DFT results

Within PET-OMat-S+D3(BJ) (machine-learned potential), NbVO5 (Pm, #6) (ε_biax = +0.8% in the (001) plane) is found to have a total energy per atom referenced to zero strain of 1.301 meV per atom and an average in-plane stress (tensile positive) of 1.972 GPa.